Relaxed structures from a DFT study of these cases:
- an N dangling bond (backed by three Ga) with Se in place of the N near the interface of Si3N4 on the polar faces of GaN
- an N dangling bond (backed by three Ga) near the interface of Si3N4 on the polar faces of GaN

They can include metastable forms and reference structures, such as a clean host or a free molecule. Learned potentials proposed many of the starting structures, and made any amorphous part.

A periodic cell (Ga75H20N145SeSi50, charge -2), relaxed in r2SCAN:
291
Lattice="11.4786 0 0 -0.4415 11.4701 0 -0.2932 -0.2245 23.9293" pbc="T T T"
H 7.2 10.294 0.018
Se 2.165 8.847 0.15
N 10.147 1.228 0.431
N -0.007 6.574 0.526
N 9.159 4.389 0.668
N 1.657 0.487 0.849
N 6.987 1.969 0.772
N 3.838 2.687 0.828
N 0.748 3.564 0.829
N 6.128 4.966 0.758
N 10.469 9.642 0.791
N 4.332 11.119 0.772
N 3.075 5.696 0.862
N 8.314 7.338 0.918
N 5.315 8.044 0.9
N 7.388 10.398 1.004
Ga 8.725 2.493 1.256
Ga 9.188 10.988 1.325
Ga 0.364 1.705 1.379
Ga 5.685 3.16 1.409
Ga 10.914 4.849 1.42
Ga 4.749 6.24 1.424
Ga 1.749 6.88 1.373
Ga 10.138 7.825 1.352
Ga 0.731 10.268 1.404
Ga 6.531 0.292 1.456
Ga 3.363 0.888 1.459
Ga 2.58 4.026 1.483
Ga 7.838 5.551 1.46
Ga 4.027 9.358 1.495
Ga 7.03 8.6 1.57
N 0.334 1.739 3.349
N 8.778 2.501 3.269
N 10.951 4.82 3.339
N 1.683 7.066 3.334
N 10.099 7.839 3.31
N 9.201 10.936 3.299
N 6.523 0.196 3.404
N 3.463 0.937 3.405
N 5.64 3.251 3.366
N 2.556 3.981 3.418
N 7.863 5.544 3.377
N 4.804 6.304 3.387
N 3.91 9.357 3.398
N 0.795 10.123 3.355
N 6.998 8.607 3.468
Ga 1.668 0.452 3.998
Ga 10.07 1.234 4.002
Ga 7.003 1.994 3.976
Ga 3.893 2.72 4.041
Ga 0.784 3.503 4.017
Ga 9.196 4.259 3.993
Ga 6.095 5.018 4.027
Ga 3.019 5.787 3.994
Ga -0.067 6.588 4.018
Ga 8.346 7.326 4.026
Ga 2.111 8.851 3.989
Ga 10.508 9.64 3.984
Ga 7.444 10.424 4.02
Ga 5.226 8.069 4.062
Ga 4.335 11.155 4.063
N 6.996 1.981 5.942
N 9.205 4.268 5.944
N 2.123 8.866 5.946
N 10.52 9.64 5.94
N 1.679 0.452 5.964
N 10.081 1.217 5.963
N 3.895 2.734 5.988
N 0.8 3.504 5.967
N 6.106 5.024 5.967
N 3.014 5.795 5.952
N -0.072 6.573 5.962
N 8.335 7.335 5.964
N 5.218 8.088 5.993
N 7.443 10.407 5.968
N 4.333 11.152 6.003
Ga 6.551 0.203 6.61
Ga 3.436 0.957 6.632
Ga 0.367 1.723 6.634
Ga 8.754 2.486 6.598
Ga 5.665 3.237 6.606
Ga 2.567 4.014 6.612
Ga 10.97 4.782 6.602
Ga 7.876 5.545 6.574
Ga 4.776 6.293 6.606
Ga 1.704 7.081 6.592
Ga 10.096 7.869 6.605
Ga 6.996 8.617 6.584
Ga 3.882 9.362 6.61
Ga 0.804 10.142 6.62
Ga 9.207 10.905 6.617
N 7.871 5.561 8.512
N 1.71 7.085 8.537
N 6.988 8.62 8.528
N 6.538 0.189 8.572
N 3.437 0.964 8.591
N 0.38 1.723 8.609
N 8.749 2.492 8.552
N 5.657 3.234 8.558
N 2.57 4.013 8.573
N 10.984 4.787 8.556
N 4.779 6.286 8.554
N 10.101 7.898 8.555
N 3.883 9.352 8.554
N 0.814 10.146 8.597
N 9.207 10.904 8.578
Ga 9.197 4.295 9.136
Ga -0.061 6.598 9.142
Ga 8.328 7.35 9.126
Ga 5.226 8.08 9.145
Ga 10.079 1.221 9.205
Ga 6.984 1.973 9.2
Ga 3.891 2.746 9.227
Ga 6.12 5.015 9.164
Ga 3.005 5.796 9.203
Ga 2.125 8.854 9.228
Ga 7.438 10.391 9.191
Ga 4.311 11.136 9.179
Ga 1.696 0.44 9.296
Ga 0.823 3.507 9.251
Ga 10.542 9.673 9.286
N 8.341 7.371 11.044
N 10.058 1.236 11.148
N 9.19 4.335 11.064
N 6.137 4.986 11.114
N -0.063 6.629 11.065
N 5.242 8.044 11.085
N 4.271 11.089 11.124
N 6.987 1.953 11.172
N 3.897 2.754 11.193
N 2.999 5.795 11.152
N 2.144 8.826 11.19
N 7.431 10.385 11.161
N 1.721 0.431 11.306
N 0.822 3.522 11.254
N 10.557 9.737 11.326
Ga 6.48 0.14 11.715
Ga 8.768 2.556 11.704
Ga 10.954 4.862 11.652
Ga 7.865 5.619 11.717
Ga 4.791 6.249 11.704
Ga 10.089 7.897 11.729
Ga 6.996 8.584 11.706
Ga 5.674 3.224 11.789
Ga 1.67 7.045 11.818
Ga 3.927 9.277 11.758
Ga 3.501 0.965 11.853
Ga 0.339 1.709 11.867
Ga 2.594 4.048 11.927
Ga 9.129 10.988 11.875
Ga 0.924 10.098 12.018
H 0.168 1.546 13.407
N 6.088 -0.076 13.538
H 3.979 1.196 13.521
N 8.933 2.943 13.56
N 10.785 5.19 13.591
N 8.074 5.768 13.64
N 4.996 6.099 13.604
N 9.992 7.809 13.632
N 6.978 8.267 13.599
N 1.397 7.114 13.747
N 2.944 4.259 13.804
N 4.055 8.665 13.758
N 5.579 3.158 13.852
N 8.998 -0.007 13.96
H -0.022 4.526 14.002
N 1.579 9.799 13.976
H 6.547 3.382 14.103
Si 9.14 4.562 14.083
Si 8.396 7.409 14.147
H 4.261 9.607 14.128
Si 5.49 7.599 14.196
Si 4.556 4.636 14.345
Si -0.225 6.825 14.261
H 0.428 2.649 14.44
Si 5.475 1.277 14.495
Si 2.383 8.319 14.487
H 9.298 10.962 14.493
Si 6.929 11.173 14.625
Si 8.788 1.703 14.715
N 7.191 1.366 15.247
N 0.541 3.376 15.155
Si 2.168 3.879 15.265
Si 0.892 10.582 15.254
N 1.506 0.791 15.499
N 10.666 10.622 15.676
N 3.36 2.706 15.843
N 9.192 4.317 15.752
N 4.62 0.403 15.91
N 10.068 1.818 15.912
N 5.691 7.625 15.91
N 8.466 7.849 15.856
N 6.572 10.154 15.927
N -0.394 6.771 16.011
N 4.702 4.81 16.081
Si 10.598 3.437 16.168
N 2.799 8.018 16.178
Si -0.123 0.788 16.267
Si 3.006 1.146 16.283
H 9.05 5.112 16.361
N 1.946 5.227 16.398
Si 7.032 8.573 16.435
Si 9.803 7.57 16.894
Si 4.373 7.901 16.904
N 1.29 10.021 16.9
Si 5.255 10.839 16.914
H 6.394 2.012 17.006
Si 4.535 3.314 16.964
Si 0.49 5.727 17.143
Si 3.445 5.365 17.197
Si -0.364 10.186 17.297
N 4.248 9.545 17.543
N 11.062 4.188 17.606
Si 2.507 9.144 17.596
N 5.698 2.332 17.69
H 6.81 6.028 17.82
N 2.576 1.334 17.926
N 10.306 8.9 17.936
N -0.155 0.303 17.994
N 9.394 6.42 18.084
N 4.062 6.669 18.097
N 7.09 8.747 18.148
N 6.867 0.102 18.156
N 3.499 3.972 18.189
H 2.027 0.598 18.342
H 8.743 2.116 18.614
N 0.596 6.719 18.572
Si 7.921 5.974 18.782
Si 2.665 2.712 18.932
Si 7.374 10.342 18.868
Si 10.049 3.868 19.041
Si 5.93 1.264 19.124
N 9.629 2.187 19.108
N 8.344 4.408 19.322
N 2.093 8.822 19.319
Si 10.358 0.672 19.412
Si 10.564 6.497 19.374
N 8.977 10.656 19.497
Si 10.103 9.281 19.636
Si 6.497 8.107 19.711
Si 4.274 6.258 19.819
N 4.99 -0.054 19.917
N 1.281 3.013 19.945
Si 1.596 7.237 19.917
N 3.786 2.286 20.132
N 10.915 4.955 20.067
N 5.418 4.883 20.157
N 7.484 6.834 20.237
N 6.391 2.464 20.346
N 2.562 5.835 20.256
N 9.87 7.76 20.301
N 4.891 7.908 20.26
N 6.64 9.739 20.305
Si 7.102 4.028 20.425
N 2.128 0.306 20.485
Si 1.113 4.633 20.603
N -0.03 9.866 20.589
Si 1.715 10.051 20.555
Si 4.884 3.346 20.747
Si 3.769 0.707 20.783
Si 4.79 9.745 20.771
Si 1.122 1.586 21.039
N 10.984 0.922 21.117
H -0.387 10.678 21.109
N 0.658 7.308 21.483
Si 8.678 7.351 21.461
H 0.151 8.192 21.472
N 3.165 9.921 21.595
Si 7.258 10.08 21.911
N 8.361 0.268 22.137
N 7.352 4.284 22.16
N 0.766 4.808 22.309
N 9.528 6.005 22.34
N 8.188 8.723 22.309
N 4.513 3.62 22.406
N 5.528 10.139 22.385
H 7.567 0.8 22.517
N 4.069 0.927 22.458
Si 9.805 1.239 22.501
N 1.669 2.289 22.522
N 10.114 3.02 22.506
H 5.488 6.098 22.553
Si -0.183 6.209 22.629
Si 8.955 4.375 22.829
Si 5.78 4.703 22.943
Si 4.059 10.825 22.948
Si 3.421 2.391 23.038
Si 0.372 3.334 23.039
H 10.138 9.408 23.697
H 7.958 7.271 23.838
H 5.042 7.878 23.81

A periodic cell (Ga75H20N145SeSi50, charge -1, net moment 1 μB), relaxed in r2SCAN:
291
Lattice="11.4786 0 0 -0.4415 11.4701 0 -0.2932 -0.2245 23.9293" pbc="T T T"
H 7.204 10.296 0.023
Se 2.165 8.847 0.153
N 10.144 1.231 0.441
N -0.008 6.574 0.535
N 9.161 4.389 0.676
N 6.989 1.97 0.783
N 3.839 2.687 0.832
N 0.748 3.565 0.834
N 6.127 4.968 0.762
N 10.469 9.643 0.797
N 4.332 11.12 0.776
N 1.657 0.487 0.859
N 3.074 5.697 0.873
N 8.315 7.338 0.924
N 5.315 8.046 0.907
N 7.389 10.399 1.01
Ga 8.725 2.496 1.255
Ga 9.188 10.987 1.326
Ga 0.365 1.708 1.381
Ga 5.684 3.163 1.409
Ga 10.915 4.85 1.421
Ga 4.75 6.242 1.425
Ga 1.749 6.882 1.376
Ga 10.137 7.826 1.353
Ga 0.734 10.267 1.404
Ga 6.53 0.291 1.456
Ga 3.365 0.888 1.459
Ga 2.58 4.025 1.485
Ga 7.837 5.551 1.461
Ga 4.026 9.359 1.496
Ga 7.031 8.601 1.571
N 8.781 2.5 3.272
N 10.952 4.821 3.342
N 1.683 7.066 3.339
N 10.099 7.839 3.313
N 9.202 10.936 3.303
N 6.523 0.194 3.407
N 3.463 0.937 3.408
N 0.335 1.74 3.353
N 5.641 3.251 3.369
N 2.556 3.98 3.422
N 7.864 5.543 3.38
N 4.805 6.305 3.39
N 3.91 9.357 3.402
N 0.795 10.123 3.358
N 7 8.606 3.471
Ga 1.669 0.452 3.996
Ga 10.072 1.233 4.004
Ga 7.003 1.992 3.972
Ga 3.894 2.72 4.04
Ga 0.785 3.503 4.017
Ga 9.197 4.259 3.992
Ga 6.095 5.018 4.026
Ga 3.02 5.787 3.992
Ga -0.067 6.589 4.02
Ga 8.346 7.325 4.025
Ga 2.112 8.852 3.99
Ga 10.51 9.64 3.983
Ga 7.444 10.424 4.019
Ga 5.227 8.069 4.062
Ga 4.336 11.155 4.063
N 6.997 1.98 5.941
N 9.206 4.267 5.942
N 2.122 8.866 5.947
N 10.519 9.64 5.94
N 1.679 0.45 5.965
N 10.082 1.216 5.965
N 3.894 2.733 5.988
N 0.799 3.502 5.968
N 6.106 5.023 5.967
N 3.014 5.794 5.952
N -0.073 6.573 5.963
N 8.335 7.335 5.964
N 5.218 8.087 5.993
N 7.444 10.406 5.968
N 4.333 11.151 6.003
Ga 6.55 0.201 6.608
Ga 3.436 0.956 6.63
Ga 0.369 1.722 6.634
Ga 8.753 2.485 6.596
Ga 5.665 3.236 6.603
Ga 2.567 4.014 6.609
Ga 10.97 4.781 6.6
Ga 7.876 5.544 6.572
Ga 4.775 6.291 6.604
Ga 1.704 7.08 6.591
Ga 10.095 7.869 6.605
Ga 6.996 8.616 6.582
Ga 3.882 9.361 6.609
Ga 0.803 10.142 6.619
Ga 9.207 10.904 6.617
N 8.75 2.49 8.549
N 7.871 5.558 8.509
N 1.71 7.083 8.534
N 6.988 8.619 8.525
N 6.538 0.187 8.569
N 3.437 0.961 8.586
N 0.382 1.719 8.608
N 5.658 3.231 8.554
N 2.569 4.011 8.568
N 10.984 4.784 8.552
N 4.779 6.283 8.551
N 10.101 7.897 8.553
N 3.882 9.349 8.551
N 0.813 10.143 8.595
N 9.207 10.902 8.577
Ga 9.197 4.293 9.134
Ga -0.061 6.595 9.14
Ga 8.328 7.348 9.124
Ga 5.226 8.076 9.142
Ga 10.079 1.22 9.203
Ga 6.985 1.971 9.196
Ga 3.89 2.744 9.224
Ga 0.824 3.506 9.249
Ga 6.12 5.012 9.161
Ga 3.004 5.795 9.2
Ga 2.126 8.852 9.225
Ga 7.438 10.389 9.191
Ga 4.31 11.133 9.178
Ga 1.7 0.436 9.294
Ga 10.541 9.672 9.285
N 8.339 7.369 11.04
N 10.058 1.234 11.144
N 9.19 4.333 11.059
N 6.135 4.98 11.112
N 2.998 5.794 11.147
N -0.064 6.627 11.061
N 5.24 8.04 11.08
N 4.27 11.086 11.117
N 6.987 1.952 11.165
N 3.892 2.751 11.183
N 0.821 3.519 11.248
N 2.141 8.825 11.184
N 7.427 10.385 11.159
N 1.72 0.425 11.29
N 10.554 9.736 11.321
Ga 6.474 0.142 11.712
Ga 8.767 2.555 11.701
Ga 10.954 4.86 11.653
Ga 7.864 5.616 11.716
Ga 4.79 6.245 11.703
Ga 10.087 7.893 11.729
Ga 6.993 8.58 11.704
Ga 5.666 3.216 11.78
Ga 1.669 7.044 11.816
Ga 3.926 9.274 11.753
Ga 3.497 0.961 11.863
Ga 0.342 1.706 11.862
Ga 2.594 4.046 11.924
Ga 9.125 10.989 11.872
Ga 0.923 10.096 12.014
H 0.188 1.526 13.4
N 6.089 -0.046 13.54
H 3.865 1.147 13.47
N 8.936 2.941 13.554
N 10.785 5.19 13.587
N 8.073 5.766 13.635
N 5.001 6.092 13.601
N 9.991 7.81 13.628
N 6.976 8.268 13.594
N 1.395 7.115 13.742
N 4.054 8.665 13.748
N 2.942 4.261 13.799
N 9.008 -0.013 13.944
N 5.57 3.132 13.859
H -0.023 4.526 14.004
N 1.572 9.802 13.964
H 6.541 3.368 14.095
Si 9.14 4.562 14.081
Si 8.395 7.408 14.146
H 4.259 9.604 14.125
Si 5.489 7.596 14.193
Si 4.55 4.635 14.349
Si -0.226 6.825 14.261
H 0.431 2.649 14.441
Si 5.537 1.296 14.535
Si 2.38 8.321 14.482
H 9.307 10.957 14.486
Si 6.941 11.164 14.617
Si 8.808 1.701 14.711
N 0.54 3.381 15.151
Si 0.89 10.584 15.249
N 7.219 1.361 15.259
Si 2.166 3.885 15.264
N 1.509 0.793 15.498
N 9.191 4.315 15.749
N 10.664 10.627 15.673
N 3.36 2.715 15.841
N 4.634 0.425 15.901
N 10.077 1.819 15.909
N 5.689 7.628 15.905
N 8.464 7.846 15.853
N 6.576 10.155 15.921
N -0.396 6.771 16.009
N 4.701 4.814 16.081
Si 10.6 3.44 16.168
N 2.798 8.022 16.17
Si -0.117 0.79 16.271
Si 3.008 1.155 16.277
H 9.043 5.108 16.359
N 1.945 5.232 16.395
Si 7.032 8.572 16.435
Si 9.8 7.569 16.894
Si 4.371 7.906 16.9
N 1.287 10.019 16.892
Si 5.262 10.845 16.912
H 6.409 2.033 17.028
Si 4.533 3.32 16.969
Si 0.489 5.73 17.143
Si 3.441 5.371 17.198
Si -0.367 10.184 17.294
N 4.245 9.555 17.531
N 11.062 4.189 17.607
Si 2.505 9.148 17.592
N 5.697 2.341 17.698
H 6.808 6.028 17.824
N 2.582 1.336 17.924
N 10.302 8.9 17.934
N -0.152 0.302 17.995
N 9.393 6.419 18.084
N 4.059 6.675 18.096
N 7.087 8.75 18.147
N 6.864 0.105 18.156
N 3.495 3.978 18.19
H 2.034 0.597 18.338
H 8.741 2.117 18.628
N 0.595 6.722 18.572
Si 7.921 5.974 18.785
Si 2.666 2.712 18.934
Si 7.374 10.345 18.869
Si 10.051 3.869 19.045
Si 5.927 1.266 19.131
N 9.633 2.187 19.113
N 8.345 4.409 19.327
N 2.093 8.826 19.317
Si 10.36 0.671 19.415
Si 10.562 6.497 19.374
N 8.977 10.658 19.498
Si 10.103 9.281 19.636
Si 6.497 8.108 19.711
Si 4.273 6.261 19.819
N 4.991 -0.055 19.922
Si 1.595 7.24 19.917
N 1.283 3.013 19.951
N 3.79 2.286 20.131
N 10.916 4.957 20.069
N 5.418 4.884 20.161
N 7.484 6.837 20.239
N 2.561 5.839 20.258
N 9.87 7.761 20.302
N 4.891 7.912 20.259
N 6.641 9.741 20.307
N 6.393 2.464 20.353
Si 7.103 4.029 20.429
N 2.128 0.309 20.488
Si 1.114 4.636 20.605
N -0.03 9.867 20.588
Si 1.715 10.054 20.554
Si 3.77 0.708 20.785
Si 4.885 3.348 20.75
Si 4.789 9.744 20.774
Si 1.123 1.587 21.044
N 10.983 0.923 21.127
H -0.389 10.676 21.112
N 0.657 7.311 21.489
Si 8.678 7.353 21.462
H 0.148 8.194 21.475
N 3.164 9.921 21.599
Si 7.258 10.079 21.913
N 8.362 0.268 22.143
N 7.352 4.286 22.166
N 0.767 4.811 22.314
N 9.529 6.007 22.347
N 8.19 8.724 22.316
N 4.513 3.622 22.41
N 5.529 10.138 22.389
H 7.564 0.803 22.51
N 4.069 0.928 22.462
Si 9.802 1.244 22.5
N 1.669 2.289 22.529
N 10.114 3.021 22.515
H 5.486 6.103 22.559
Si -0.183 6.21 22.63
Si 8.955 4.378 22.832
Si 5.779 4.706 22.944
Si 4.058 10.825 22.948
Si 3.422 2.392 23.04
Si 0.374 3.336 23.042
H 10.135 9.406 23.704
H 7.961 7.273 23.844
H 5.043 7.88 23.816

A periodic cell (Ga75H20N145SeSi50, charge +2), relaxed in r2SCAN:
291
Lattice="11.4786 0 0 -0.4415 11.4701 0 -0.2932 -0.2245 23.9293" pbc="T T T"
H 7.204 10.304 0.027
Se 2.167 8.855 0.138
N 10.144 1.241 0.45
N -0.01 6.584 0.55
N 9.163 4.396 0.686
N 6.989 1.979 0.791
N 3.844 2.699 0.836
N 0.749 3.576 0.841
N 6.127 4.981 0.765
N 10.469 9.653 0.8
N 4.332 11.129 0.778
N 1.659 0.504 0.928
N 3.069 5.713 0.928
N 8.314 7.345 0.932
N 5.318 8.058 0.907
N 7.39 10.408 1.014
Ga 8.724 2.508 1.262
Ga 9.185 10.994 1.332
Ga 0.345 1.732 1.395
Ga 5.69 3.177 1.418
Ga 10.913 4.859 1.432
Ga 4.77 6.26 1.432
Ga 1.734 6.911 1.397
Ga 10.129 7.838 1.363
Ga 0.73 10.257 1.409
Ga 6.535 0.298 1.463
Ga 3.394 0.904 1.473
Ga 2.575 4.016 1.493
Ga 7.839 5.559 1.47
Ga 4.031 9.367 1.498
Ga 7.035 8.612 1.577
N 8.785 2.507 3.275
N 10.955 4.83 3.347
N 1.684 7.078 3.348
N 10.101 7.848 3.318
N 9.206 10.944 3.306
N 6.527 0.203 3.409
N 3.466 0.947 3.414
N 0.337 1.749 3.358
N 5.646 3.26 3.373
N 2.56 3.993 3.424
N 7.867 5.55 3.386
N 4.806 6.314 3.39
N 3.911 9.366 3.4
N 0.8 10.133 3.356
N 7.002 8.614 3.475
Ga 1.673 0.461 4.004
Ga 10.071 1.239 4.011
Ga 7.005 2 3.977
Ga 3.9 2.731 4.047
Ga 0.788 3.514 4.023
Ga 9.198 4.267 3.997
Ga 6.098 5.027 4.032
Ga 3.023 5.798 4.001
Ga -0.069 6.599 4.029
Ga 8.347 7.332 4.031
Ga 2.118 8.863 3.998
Ga 10.51 9.648 3.986
Ga 7.446 10.431 4.022
Ga 5.23 8.08 4.066
Ga 4.342 11.161 4.068
N 7 1.988 5.94
N 9.208 4.274 5.942
N 2.123 8.875 5.949
N 10.523 9.648 5.938
N 1.68 0.458 5.965
N 10.085 1.224 5.966
N 3.896 2.741 5.989
N 0.803 3.51 5.968
N 6.107 5.032 5.968
N 3.015 5.803 5.954
N -0.071 6.582 5.967
N 8.338 7.343 5.965
N 5.22 8.094 5.992
N 7.447 10.415 5.967
N 4.336 11.159 6.003
Ga 6.554 0.209 6.608
Ga 3.439 0.963 6.631
Ga 0.371 1.73 6.635
Ga 8.756 2.493 6.598
Ga 5.668 3.244 6.603
Ga 2.57 4.022 6.612
Ga 10.971 4.789 6.602
Ga 7.878 5.553 6.572
Ga 4.778 6.299 6.607
Ga 1.707 7.088 6.594
Ga 10.097 7.878 6.607
Ga 6.998 8.624 6.582
Ga 3.885 9.368 6.611
Ga 0.804 10.148 6.621
Ga 9.209 10.911 6.618
N 8.755 2.496 8.546
N 7.875 5.564 8.507
N 1.714 7.088 8.535
N 6.991 8.625 8.522
N 3.886 9.355 8.549
N 6.542 0.193 8.566
N 3.441 0.966 8.583
N 0.385 1.726 8.605
N 5.662 3.236 8.552
N 2.573 4.017 8.568
N 10.988 4.79 8.55
N 4.783 6.287 8.552
N 10.105 7.904 8.553
N 0.815 10.148 8.591
N 9.212 10.909 8.574
Ga 9.199 4.3 9.132
Ga -0.058 6.601 9.138
Ga 8.33 7.354 9.121
Ga 5.23 8.083 9.139
Ga 10.082 1.226 9.2
Ga 6.99 1.977 9.191
Ga 3.893 2.748 9.219
Ga 0.827 3.512 9.245
Ga 6.124 5.017 9.159
Ga 3.008 5.8 9.199
Ga 2.13 8.858 9.22
Ga 7.441 10.395 9.185
Ga 4.314 11.139 9.174
Ga 1.703 0.441 9.287
Ga 10.542 9.679 9.281
N 8.342 7.376 11.037
N 10.064 1.242 11.14
N 9.194 4.339 11.055
N 6.139 4.984 11.113
N -0.062 6.634 11.059
N 5.243 8.045 11.078
N 4.274 11.091 11.112
N 6.991 1.957 11.16
N 3.895 2.754 11.181
N 0.826 3.526 11.247
N 3.003 5.797 11.153
N 2.143 8.829 11.179
N 7.431 10.391 11.153
N 1.719 0.429 11.277
N 10.553 9.741 11.315
Ga 10.955 4.867 11.648
Ga 6.478 0.148 11.702
Ga 8.772 2.562 11.696
Ga 7.87 5.623 11.709
Ga 4.798 6.251 11.697
Ga 10.088 7.898 11.723
Ga 6.997 8.587 11.698
Ga 3.929 9.28 11.742
Ga 5.671 3.216 11.766
Ga 1.671 7.05 11.807
Ga 3.494 0.958 11.861
Ga 0.347 1.71 11.858
Ga 2.602 4.045 11.906
Ga 9.127 10.997 11.86
Ga 0.922 10.101 11.996
H 0.203 1.53 13.399
N 6.107 -0.029 13.536
H 3.816 1.131 13.452
N 8.936 2.948 13.551
N 10.782 5.198 13.583
N 8.071 5.776 13.633
N 5.008 6.096 13.603
N 9.994 7.814 13.625
N 6.98 8.283 13.593
N 1.407 7.106 13.742
N 4.056 8.671 13.742
N 2.968 4.262 13.817
N 9.029 -0.016 13.927
N 5.583 3.127 13.875
H -0.029 4.53 13.996
N 1.558 9.794 13.954
H 6.561 3.365 14.086
Si 9.139 4.568 14.079
Si 8.397 7.419 14.146
H 4.261 9.611 14.118
Si 5.494 7.613 14.193
Si -0.227 6.827 14.26
H 0.444 2.669 14.444
Si 4.59 4.638 14.365
Si 5.598 1.308 14.544
Si 2.386 8.327 14.475
H 9.328 10.957 14.473
Si 6.965 11.155 14.604
Si 8.832 1.702 14.7
N 0.541 3.404 15.152
Si 0.889 10.589 15.241
N 7.25 1.355 15.263
Si 2.15 3.925 15.286
N 1.522 0.799 15.492
N 9.19 4.327 15.749
N 10.667 10.641 15.671
N 4.652 0.467 15.891
N 10.089 1.831 15.907
N 3.336 2.762 15.868
N 5.696 7.636 15.906
N 8.47 7.853 15.855
N 6.584 10.162 15.918
N -0.391 6.782 16.01
N 4.724 4.829 16.093
Si 10.597 3.456 16.172
N 2.809 8.034 16.167
Si -0.108 0.801 16.27
Si 3.019 1.168 16.26
H 9.032 5.121 16.354
N 1.954 5.263 16.405
Si 7.04 8.58 16.436
Si 9.806 7.58 16.895
Si 4.381 7.924 16.899
N 1.288 10.025 16.883
Si 5.276 10.867 16.904
H 6.433 2.055 17.041
Si 4.559 3.344 16.984
Si 0.487 5.746 17.146
Si 3.454 5.396 17.204
Si -0.363 10.195 17.29
N 4.245 9.58 17.515
N 11.069 4.203 17.611
Si 2.508 9.165 17.589
N 5.708 2.351 17.703
H 6.812 6.042 17.836
N 2.593 1.35 17.913
N 10.307 8.911 17.937
N -0.138 0.313 17.999
N 9.404 6.437 18.098
N 4.067 6.697 18.102
N 7.093 8.764 18.148
N 6.869 0.118 18.154
N 3.504 3.992 18.193
H 1.982 0.634 18.283
H 8.761 2.126 18.615
N 0.601 6.734 18.576
Si 7.932 5.981 18.788
Si 2.673 2.719 18.939
Si 7.382 10.359 18.869
Si 5.934 1.272 19.138
N 9.643 2.198 19.118
Si 10.062 3.877 19.051
N 8.358 4.421 19.336
N 2.101 8.841 19.314
Si 10.369 0.683 19.418
Si 10.576 6.499 19.382
N 8.986 10.67 19.498
Si 10.11 9.302 19.63
Si 6.51 8.131 19.71
Si 4.287 6.281 19.825
N 5 -0.051 19.924
Si 1.606 7.255 19.905
N 1.301 3.024 19.967
N 3.81 2.292 20.12
N 10.932 4.963 20.08
N 5.432 4.9 20.157
N 7.512 6.866 20.243
N 2.571 5.858 20.267
N 9.879 7.771 20.315
N 4.906 7.925 20.263
N 6.655 9.758 20.312
N 6.399 2.474 20.355
Si 7.119 4.032 20.434
N 2.134 0.321 20.479
Si 1.13 4.648 20.616
N -0.024 9.869 20.598
Si 1.724 10.066 20.55
Si 3.776 0.716 20.782
Si 4.894 3.362 20.752
Si 4.801 9.756 20.779
N 10.988 0.929 21.136
Si 1.126 1.59 21.05
H -0.389 10.669 21.135
N 0.63 7.318 21.479
Si 8.683 7.364 21.491
H 0.164 8.226 21.494
N 3.169 9.932 21.6
Si 7.266 10.095 21.919
N 8.365 0.283 22.151
N 7.355 4.296 22.171
N 0.781 4.824 22.33
N 8.202 8.741 22.33
N 4.512 3.636 22.41
N 9.532 6.014 22.359
N 5.537 10.148 22.394
H 7.566 0.816 22.516
N 4.074 0.938 22.46
Si 9.8 1.258 22.504
N 1.668 2.284 22.544
N 10.12 3.033 22.521
H 5.488 6.116 22.561
Si -0.187 6.214 22.648
Si 8.955 4.384 22.843
Si 5.783 4.72 22.947
Si 4.067 10.836 22.95
Si 3.432 2.4 23.043
Si 0.373 3.344 23.049
H 10.124 9.41 23.707
H 5.051 7.892 23.816
H 7.958 7.277 23.853
